* rocksalt zirconium(III) nitride (001) surface, 6.9 Å thick film: DFT-LDA D(E) averaged from about 0.2 eV below to about 0.2 eV above E$_{F}$ 0.319 states/eV per atom
* Sc$_{4}$COCl$_{4}$ (No. 10): DFT-LDA D(E) averaged from about 0.2 eV below to about 0.2 eV above E$_{F}$ 0.278 states/eV per atom
* TaP$_{4}$ (101) surface (No. 123), 8.1 Å thick film: GGA-PBE D(E) averaged from about 0.2 eV below to about 0.2 eV above E$_{F}$ 0.556 states/eV per atom
* AgGaSeTe (Cm), (010) surface, 5.9 Å film: r²SCAN+rVV10 (remark: doubtful: the cells may differ in a second way, such as a distortion that only some of them made, so their differences needn't come from the stated change) D(E) averaged from about 0.2 eV below to about 0.2 eV above E$_{F}$ 0.555 states/eV per atom
* LaNiBN (No. 129): vdW-DF2 D(E) averaged from about 0.2 eV below to about 0.2 eV above E$_{F}$ 0.441 states/eV per atom
* ZrPtSe3Te (Cm), sheet, 1 layer: rev-vdW-DF2 (remark: doubtful: the k-mesh, or the interpolation on it, may be too coarse) D(E) averaged from about 0.2 eV below to about 0.2 eV above E$_{F}$ 0.250 states/eV per atom
* Pd2Pt4Ge3 (Amm2), (010) surface, 5.8 Å film: GGA-PBE (remark: doubtful: the k-mesh, or the interpolation on it, may be too coarse) D(E) averaged from about 0.2 eV below to about 0.2 eV above E$_{F}$ 0.411 states/eV per atom
* Ti$_{3}$Ag (0001) surface (No. 194), 7.2 Å thick film: DFT-LDA D(E) averaged from about 0.2 eV below to about 0.2 eV above E$_{F}$ 1.869 states/eV per atom
* Ta$_{2}$CN (100) surface (No. 44), 6.0 Å thick film: r²SCAN+SOC D(E) averaged from about 0.2 eV below to about 0.2 eV above E$_{F}$ 0.560 states/eV per atom
* LiNb$_{2}$O$_{5}$ (010) surface (No. 59), 6.1 Å thick film: r²SCAN (remark: doubtful) D(E) averaged from about 0.2 eV below to about 0.2 eV above E$_{F}$ 0.175 states/eV per atom
* platinum diarsenide (11$\bar{2}$0) surface (No. 164), 5.4 Å thick film: GGA-PBE D(E) averaged from about 0.2 eV below to about 0.2 eV above E$_{F}$ 0.500 states/eV per atom
* B20 manganese silicide: r²SCAN+rVV10 D(E) averaged from about 0.2 eV below to about 0.2 eV above E$_{F}$ 0.425 states/eV per atom, spin polarization around the Fermi energy 6.23 %, largest on-site spin moment 2.154 Bohr magnetons; vs experiment: ordered moment = 0.4 μB (B20, for Mn, approximate, helical ordered state)